Computed values

formula  symmetry  system  functional  remark  result
orthorhombic Cd3Ti2O7  #36  temperature: 300, mass of: Cd, mass: 40.0  Boltzmann equation in r2SCAN, with Cd's mass set to 40  -  directionally averaged κL at 300 K from the r2SCAN phonon BTE with one element's mass altered 3.07 W/(m K); r2SCAN Boltzmann-transport lattice thermal conductivity κl along the best-conducting direction at 300 K after mass substitution on one element 3.20 W/(m K); lowest directional κL at 300 K (r2SCAN, phonon BTE, mass of one element altered) 2.94 W/(m K); κL,max/κL,min at 300 K (r²SCAN, BTE, mass of one element modified) 1.09; r2SCAN BTE isotope-pure κph at T = 300 K, averaged over directions, with one element assigned a different mass 3.08 W/(m K); average phonon linewidth-to-frequency ratio at 300 K from the r2SCAN Boltzmann transport equation with the mass of one element modified 4.22 %
orthorhombic Zn2AsN3  #36  temperature: 300, mass of: As, mass: 31.0  Boltzmann equation in r2SCAN, with As's mass set to 31  -  directionally averaged κL at 300 K from the r2SCAN phonon BTE with one element's mass altered 34.57 W/(m K); r2SCAN Boltzmann-transport lattice thermal conductivity κl along the best-conducting direction at 300 K after mass substitution on one element 37.20 W/(m K); lowest directional κL at 300 K (r2SCAN, phonon BTE, mass of one element altered) 32.23 W/(m K); κL,max/κL,min at 300 K (r²SCAN, BTE, mass of one element modified) 1.15; r2SCAN BTE isotope-pure κph at T = 300 K, averaged over directions, with one element assigned a different mass 36.33 W/(m K); average phonon linewidth-to-frequency ratio at 300 K from the r2SCAN Boltzmann transport equation with the mass of one element modified 0.91 %
orthorhombic CsHoZnTe3  #63  temperature: 300, mass of: Cs, mass: 39.0  Boltzmann equation in r2SCAN, with Cs's mass set to 39  -  directionally averaged κL at 300 K from the r2SCAN phonon BTE with one element's mass altered 1.24 W/(m K); r2SCAN Boltzmann-transport lattice thermal conductivity κl along the best-conducting direction at 300 K after mass substitution on one element 1.97 W/(m K); lowest directional κL at 300 K (r2SCAN, phonon BTE, mass of one element altered) 0.36 W/(m K); κL,max/κL,min at 300 K (r²SCAN, BTE, mass of one element modified) 5.51; r2SCAN BTE isotope-pure κph at T = 300 K, averaged over directions, with one element assigned a different mass 1.25 W/(m K); average phonon linewidth-to-frequency ratio at 300 K from the r2SCAN Boltzmann transport equation with the mass of one element modified 2.39 %
tetragonal Al2SnTe  #122  temperature: 300, mass of: Al, mass: 69.7  Boltzmann equation in r2SCAN+rVV10, with Al's mass set to 69.7  -  directionally averaged κL at 300 K from the r2SCAN phonon BTE with one element's mass altered 12.41 W/(m K); r2SCAN Boltzmann-transport lattice thermal conductivity κl along the best-conducting direction at 300 K after mass substitution on one element 12.93 W/(m K); lowest directional κL at 300 K (r2SCAN, phonon BTE, mass of one element altered) 11.37 W/(m K); κL,max/κL,min at 300 K (r²SCAN, BTE, mass of one element modified) 1.14; r2SCAN BTE isotope-pure κph at T = 300 K, averaged over directions, with one element assigned a different mass 12.63 W/(m K); average phonon linewidth-to-frequency ratio at 300 K from the r2SCAN Boltzmann transport equation with the mass of one element modified 0.82 %
tetragonal Be4Te3Se  #115  temperature: 300, grain: 20, mass of: Be, mass: 24.3  Boltzmann equation in r2SCAN+rVV10, with Be's mass set to 24.3  -  directionally averaged κL at 300 K from the r2SCAN phonon BTE with one element's mass altered 36.79 W/(m K); r2SCAN Boltzmann-transport lattice thermal conductivity κl along the best-conducting direction at 300 K after mass substitution on one element 40.65 W/(m K); lowest directional κL at 300 K (r2SCAN, phonon BTE, mass of one element altered) 29.05 W/(m K); κL,max/κL,min at 300 K (r²SCAN, BTE, mass of one element modified) 1.40; r2SCAN BTE isotope-pure κph at T = 300 K, averaged over directions, with one element assigned a different mass 43.42 W/(m K); average phonon linewidth-to-frequency ratio at 300 K from the r2SCAN Boltzmann transport equation with the mass of one element modified 0.35 %
cubic GdRhTe  #216  temperature: 300, mass of: Rh, mass: 25.0  Boltzmann equation in r2SCAN, with Rh's mass set to 25  without scattering by spins  directionally averaged κL at 300 K from the r2SCAN phonon BTE with one element's mass altered 9.42 W/(m K); r2SCAN Boltzmann-transport lattice thermal conductivity κl along the best-conducting direction at 300 K after mass substitution on one element 9.42 W/(m K); lowest directional κL at 300 K (r2SCAN, phonon BTE, mass of one element altered) 9.42 W/(m K); κL,max/κL,min at 300 K (r²SCAN, BTE, mass of one element modified) 1.00; r2SCAN BTE isotope-pure κph at T = 300 K, averaged over directions, with one element assigned a different mass 9.57 W/(m K); κph,a (300 K, r2SCAN BTE, modified mass for one atomic species) 9.42 W/(m K)
tetragonal MgCdSi2As4  #82  temperature: 300, mass of: Si, mass: 72.6  Boltzmann equation in r2SCAN, with Si's mass set to 72.6  -  directionally averaged κL at 300 K from the r2SCAN phonon BTE with one element's mass altered 9.38 W/(m K); r2SCAN Boltzmann-transport lattice thermal conductivity κl along the best-conducting direction at 300 K after mass substitution on one element 9.56 W/(m K); lowest directional κL at 300 K (r2SCAN, phonon BTE, mass of one element altered) 9.01 W/(m K); κL,max/κL,min at 300 K (r²SCAN, BTE, mass of one element modified) 1.06; r2SCAN BTE isotope-pure κph at T = 300 K, averaged over directions, with one element assigned a different mass 9.52 W/(m K); average phonon linewidth-to-frequency ratio at 300 K from the r2SCAN Boltzmann transport equation with the mass of one element modified 0.77 %
monoclinic Cu2MgSiSeS3  #8  temperature: 300, mass of: Mg, mass: 200.6  Boltzmann equation in r2SCAN, with Mg's mass set to 200.6  -  directionally averaged κL at 300 K from the r2SCAN phonon BTE with one element's mass altered 4.55 W/(m K); r2SCAN Boltzmann-transport lattice thermal conductivity κl along the best-conducting direction at 300 K after mass substitution on one element 4.96 W/(m K); lowest directional κL at 300 K (r2SCAN, phonon BTE, mass of one element altered) 3.80 W/(m K); κL,max/κL,min at 300 K (r²SCAN, BTE, mass of one element modified) 1.31; r2SCAN BTE isotope-pure κph at T = 300 K, averaged over directions, with one element assigned a different mass 4.77 W/(m K); average phonon linewidth-to-frequency ratio at 300 K from the r2SCAN Boltzmann transport equation with the mass of one element modified 2.72 %
MnSbO4  P21/c  temperature: 300, mass of: Sb, mass: 180.9  Boltzmann equation in r2SCAN, with Sb's mass set to 180.9  without scattering by spins  directionally averaged κL at 300 K from the r2SCAN phonon BTE with one element's mass altered 15.14 W/(m K); r2SCAN Boltzmann-transport lattice thermal conductivity κl along the best-conducting direction at 300 K after mass substitution on one element 16.58 W/(m K); lowest directional κL at 300 K (r2SCAN, phonon BTE, mass of one element altered) 13.64 W/(m K); κL,max/κL,min at 300 K (r²SCAN, BTE, mass of one element modified) 1.22; r2SCAN BTE isotope-pure κph at T = 300 K, averaged over directions, with one element assigned a different mass 15.21 W/(m K); κph,a (300 K, r2SCAN BTE, modified mass for one atomic species) 14.26 W/(m K)
cubic InAl7As8  #216  temperature: 300, mass of: In, mass: 27.0  Boltzmann equation in r2SCAN+rVV10, with In's mass set to 27  -  directionally averaged κL at 300 K from the r2SCAN phonon BTE with one element's mass altered 60.65 W/(m K); r2SCAN Boltzmann-transport lattice thermal conductivity κl along the best-conducting direction at 300 K after mass substitution on one element 60.65 W/(m K); lowest directional κL at 300 K (r2SCAN, phonon BTE, mass of one element altered) 60.65 W/(m K); κL,max/κL,min at 300 K (r²SCAN, BTE, mass of one element modified) 1.00; r2SCAN BTE isotope-pure κph at T = 300 K, averaged over directions, with one element assigned a different mass 60.70 W/(m K); average phonon linewidth-to-frequency ratio at 300 K from the r2SCAN Boltzmann transport equation with the mass of one element modified 0.27 %
rhombohedral ZnGaAsS  #160  temperature: 300, mass of: Ga, mass: 27.0  Boltzmann equation in r2SCAN+rVV10, with Ga's mass set to 27  -  directionally averaged κL at 300 K from the r2SCAN phonon BTE with one element's mass altered 22.43 W/(m K); r2SCAN Boltzmann-transport lattice thermal conductivity κl along the best-conducting direction at 300 K after mass substitution on one element 23.01 W/(m K); lowest directional κL at 300 K (r2SCAN, phonon BTE, mass of one element altered) 21.27 W/(m K); κL,max/κL,min at 300 K (r²SCAN, BTE, mass of one element modified) 1.08; r2SCAN BTE isotope-pure κph at T = 300 K, averaged over directions, with one element assigned a different mass 23.28 W/(m K); average phonon linewidth-to-frequency ratio at 300 K from the r2SCAN Boltzmann transport equation with the mass of one element modified 1.00 %
hexagonal yttrium indium oxide  #185  temperature: 300, mass of: In, mass: 27.0  Boltzmann equation in r2SCAN, with In's mass set to 27  -  directionally averaged κL at 300 K from the r2SCAN phonon BTE with one element's mass altered 11.57 W/(m K); r2SCAN Boltzmann-transport lattice thermal conductivity κl along the best-conducting direction at 300 K after mass substitution on one element 11.89 W/(m K); lowest directional κL at 300 K (r2SCAN, phonon BTE, mass of one element altered) 11.41 W/(m K); κL,max/κL,min at 300 K (r²SCAN, BTE, mass of one element modified) 1.04; r2SCAN BTE isotope-pure κph at T = 300 K, averaged over directions, with one element assigned a different mass 11.62 W/(m K); average phonon linewidth-to-frequency ratio at 300 K from the r2SCAN Boltzmann transport equation with the mass of one element modified 1.58 %
monoclinic Ge2S3  #5  temperature: 300, mass of: S, mass: 127.6  Boltzmann equation in r2SCAN+D4, with S's mass set to 127.6  -  directionally averaged κL at 300 K from the r2SCAN phonon BTE with one element's mass altered 1.24 W/(m K); r2SCAN Boltzmann-transport lattice thermal conductivity κl along the best-conducting direction at 300 K after mass substitution on one element 1.69 W/(m K); lowest directional κL at 300 K (r2SCAN, phonon BTE, mass of one element altered) 0.58 W/(m K); κL,max/κL,min at 300 K (r²SCAN, BTE, mass of one element modified) 2.92; r2SCAN BTE isotope-pure κph at T = 300 K, averaged over directions, with one element assigned a different mass 1.25 W/(m K); average phonon linewidth-to-frequency ratio at 300 K from the r2SCAN Boltzmann transport equation with the mass of one element modified 1.60 %
trigonal AlGeO3  #162  temperature: 300, mass of: Al, mass: 115.0  Boltzmann equation in r2SCAN, with Al's mass set to 115  -  directionally averaged κL at 300 K from the r2SCAN phonon BTE with one element's mass altered 37.90 W/(m K); r2SCAN Boltzmann-transport lattice thermal conductivity κl along the best-conducting direction at 300 K after mass substitution on one element 44.15 W/(m K); lowest directional κL at 300 K (r2SCAN, phonon BTE, mass of one element altered) 25.41 W/(m K); κL,max/κL,min at 300 K (r²SCAN, BTE, mass of one element modified) 1.74; r2SCAN BTE isotope-pure κph at T = 300 K, averaged over directions, with one element assigned a different mass 38.34 W/(m K); average phonon linewidth-to-frequency ratio at 300 K from the r2SCAN Boltzmann transport equation with the mass of one element modified 0.85 %
monoclinic WMo2O6  #14  temperature: 300, mass of: W, mass: 96.0  Boltzmann equation in r2SCAN, with W's mass set to 96  without scattering by electrons; metallic, and in good metals electrons carry most of the heat; the lattice part leaves out scattering by electrons, so may be too high  directionally averaged κL at 300 K from the r2SCAN phonon BTE with one element's mass altered 33.68 W/(m K); r2SCAN Boltzmann-transport lattice thermal conductivity κl along the best-conducting direction at 300 K after mass substitution on one element 36.37 W/(m K); lowest directional κL at 300 K (r2SCAN, phonon BTE, mass of one element altered) 31.09 W/(m K); κL,max/κL,min at 300 K (r²SCAN, BTE, mass of one element modified) 1.17; r2SCAN BTE isotope-pure κph at T = 300 K, averaged over directions, with one element assigned a different mass 34.73 W/(m K); κph,a (300 K, r2SCAN BTE, modified mass for one atomic species) 34.23 W/(m K)
tetragonal Cd5OS4  #119  temperature: 300, mass of: O, mass: 79.0  Boltzmann equation in r2SCAN+rVV10, with O's mass set to 79  -  directionally averaged κL at 300 K from the r2SCAN phonon BTE with one element's mass altered 4.22 W/(m K); r2SCAN Boltzmann-transport lattice thermal conductivity κl along the best-conducting direction at 300 K after mass substitution on one element 4.80 W/(m K); lowest directional κL at 300 K (r2SCAN, phonon BTE, mass of one element altered) 3.06 W/(m K); κL,max/κL,min at 300 K (r²SCAN, BTE, mass of one element modified) 1.57; r2SCAN BTE isotope-pure κph at T = 300 K, averaged over directions, with one element assigned a different mass 4.30 W/(m K); average phonon linewidth-to-frequency ratio at 300 K from the r2SCAN Boltzmann transport equation with the mass of one element modified 1.70 %